Simulation summary

## covellite CuS
derived from the RPA on formation and cohesion (on PBEsol's orbitals) results
formation energy per S atom by the RPA: -0.49 eV

## CuAgS₄ (P2/m)
derived from the RPA on formation and cohesion (on PBEsol's orbitals) results
formation energy per S atom by the RPA: -0.09 eV